DFT results

Crystal; Symmetry; Case; Theory; Result
BiLa2Te(11-20); R-3m; thickness t = 4.6 Å; r2SCAN meta-GGA; electron work function 2.92 eV
Pt2Eu3; R-3; substitutional Sr impurity at the Eu site (Sr_Eu) (10-fold site), 1 out of 18; DFT (PBEsol); "N(E) within ~0.4 eV of E_F 4.235 states/eV per atom; DOS spin polarization near E_F 91.02 %; total magnetic moment per cell 118.4 μ_B; highest spin moment of any atom 6.690 μ_B"
Ge2TeS6; C2/m; -; vdW-DF3-opt2; computed band gap E_g 0.00 eV
AlAgGeSe4; I-4; substitutional Br impurity at the Se site (Br_Se), 1 out of 20; DFT (PBEsol); ΔE_sub 0.35 eV